Calculated properties

Task: estimate the rev-vdW-DF2 result for the reaction CH3CHCCHCCHCH* → CH3CCCHCCHCH* + H* on Co/Si-terminated CoSi2(110) (remark: not checked against measurements).
Answer: energy change of the surface reaction, each species adsorbed on its own 0.84 eV

Task: estimate the HSE06-D3(BJ)//r2SCAN+rVV10 result for the etch step (*Si)(*SiH)SiBr2 + Br(g) → Si-Br-Si, with the radical bridging the two atoms whose bond has parted (Br• breaking the Si-Si chain bond; once the site has reacted with 1 HBr) on Si(110) with one H bonded to every outermost Si atom (1.25 nm² cell) (remark: not checked against measurements; other bonds change too; without the halogen atom's spin-orbit coupling).
Answer: ΔE from the separated reactants to the product -1.35 eV

Q: What does rev-vdW-DF2 on r2SCAN+rVV10 geometries give for the reaction Si-C + CH3OH → Si-OCH3 + H-C of one molecule with one Si-C bond in Si<sub>32</sub>C<sub>16</sub>O<sub>48</sub>H<sub>32</sub> model of organosilicate glass (SiCOH) in which one bridge in four is CH<sub>2</sub> (at one 1.85 Å bond picked as typical, with the attacked Si bonded to 2 O and 2 C, and the leaving C to 2 H and 2 Si at angles of 109°, 109° and 110° to the bond) (remark: the same calculation in r2SCAN+rVV10 missed its lab check on reaction energies; the glass is a bond-switching model)?
A: The product-state energy with the free molecule plus empty glass as the zero of energy (negative = more stable) is 0.21 eV.

Task: estimate the rev-vdW-DF2 result for dissociation of adsorbed C<sub>2</sub>H<sub>2</sub> into 2 adsorbed CH on Ir(100) (remark: not checked against measurements).
Answer: energy change of the surface reaction, each species adsorbed on its own -0.46 eV

Task: estimate the rev-vdW-DF2 result for CH<sub>3</sub>OH* → CH<sub>3</sub>O* + H* on Al/Ru-terminated RuAl(110) (remark: not checked against measurements).
Answer: energy change of the surface reaction, each species adsorbed on its own -0.98 eV

Task: estimate the r2SCAN+rVV10//rev-vdW-DF2 result for the reaction AlCpCl2* → AlCpCl* + Cl* on Al-terminated D023-ZrAl3(110) (remark: this method puts whole depositions too far uphill).
Answer: energy change of the surface reaction, each species adsorbed on its own 0.00 eV

Q: What does optB88-vdW//rev-vdW-DF2 give for the dissociation of adsorbed SiCl<sub>2</sub>N(CH<sub>3</sub>)<sub>2</sub> into adsorbed SiClN(CH<sub>3</sub>)<sub>2</sub> and Cl on Ni/Si-terminated NiSi(010) (b < a < c setting) (remark: not checked against measurements)?
A: The energy change of the surface reaction, each species adsorbed on its own is -0.75 eV.

Task: estimate the rev-vdW-DF2 result for the elementary step *HfNF<sub>3</sub> → *HfF<sub>3</sub> + *N on the Hf/N-terminated (100) facet of HfN (remark: this method puts whole depositions too far uphill).
Answer: energy change of the surface reaction, each species adsorbed on its own 2.65 eV

Task: estimate the r2SCAN+rVV10//rev-vdW-DF2 result for the surface reaction SiH<sub>2</sub>Cl(ads) → SiH<sub>2</sub>(ads) + Cl(ads) on ScSi(010) with mixed Sc/Si termination (c < a < b) (remark: not checked against measurements).
Answer: energy change of the surface reaction, each species adsorbed on its own -1.26 eV

Q: What does rev-vdW-DF2 give for the reaction H2* → 2 H* on Rh(211) precovered with 2.2 (Cp) per nm² (1.78 nm² cell) (remark: not checked against measurements; the layer rearranges into a higher form than its reference, and a lower one may exist; it may split as it lands)?
A: The energy change of the surface reaction, each species adsorbed on its own is -0.79 eV.

Task: estimate the optB88-vdW//rev-vdW-DF2 result for the reaction SiHOCH(CH3)2* → SiOCH(CH3)2* + H* on Si/Ti-terminated Ti5Si3(0001) (remark: not checked against measurements; the program warned about an electronic state).
Answer: energy change of the surface reaction, each species adsorbed on its own -0.56 eV

Q: What does r2SCAN+rVV10//rev-vdW-DF2 give for the reaction Cu(cyclo[CH2CH2CHCHCH2CHCHCH])(hfac)* → Cu(hfac)* + cyclo[CH2CH2CHCHCH2CHCHCH]* on Al/Cu-terminated η2-CuAl(001) (axes b < c < a) (hfac: hexafluoroacetylacetonate) (remark: this method puts whole depositions too far uphill; close to its periodic image, so may depend on the cell's size)?
A: The energy change of the surface reaction, each species adsorbed on its own is -0.05 eV.